Simulation summary

Compound  Symmetry  Case  Theory  Result
trigonal Cs2Al2BiAsH2  P3m1, trigonal  1 + 1 superlattice  TPSS  formation energy -0.34 eV per atom
hexagonal TiB2  -  -  PBEsol+DMFT  largest lasting moment of a d shell in the paramagnet 0.042 μB; largest instantaneous moment of a d shell 1.550 μB; mass enhancement of the quasiparticles 1.085